DFT results

HSE06 on r²SCAN geometries predicts that an O atom (bonded to 2 Ga and 1 Zn; 3.86 Å from the defect) at interstitial H (charge -1; as a hydroxyl; nearest metals Zn at 2.5 Å, Zn at 2.5 Å, Zn at 3.3 Å, Zn at 3.4 Å and Zn at 3.6 Å) in amorphous Ga-Zn-O with Ga:Zn = 1:5 (remark: such values missed their lab check; a learned potential made the glass; it may ionize in a larger cell; metals trap two of the electrons, and in HSE06 such forms are almost never as stable as charge +1) has an electric quadrupole coupling constant C_Q of the O-17 nucleus of 4.48 MHz.

r²SCAN+rVV10 predicts that the etch step *ZnCl + HCl(g) → *ZnCl-Cl + H (on 1 S) (HCl splitting its H-Cl bond; once the site has reacted with 1 HCl) on bare cubic zinc-blende ZnS(110) (1.22 nm² supercell) has a length of the newly formed Zn-Cl bond in the product of 2.23 angstrom.

DD-r²SCAN gives a complex of Al at the Si position and Si on the C site in 4H-SiC (on the quasi-cubic site of C and the quasi-cubic site of Si, net spin 0 μB at charge +1 and 1 μB at charge 0) a ΔQ (+1/0) of 1.64 amu^½ Å and a maximum ionic displacement between the +1 and 0 charge states of 0.25 angstrom.

RPBE//r²SCAN+rVV10 predicts that the reaction WF6 → WF5* + F* (dissociative adsorption) on SiO2(0001) (α-quartz, bare, siloxane termination) (cell area 1.44 nm²) (remark: not checked against measurements) has an E(pre-reaction complex) − E(surface) − E(gas-phase reactant) of 0.16 eV and a reaction energy from the separated reactants to the product, at the best site found of 2.25 eV.